Al₂SmPrO₆ in R32 by DFT-r2SCAN (remark: 4f moments left out) → net magnetization 0.00 μB/atom
Mg₄CsSb₃ in P4/mmm by r²SCAN+rVV10 → net magnetization 0.00 μB/atom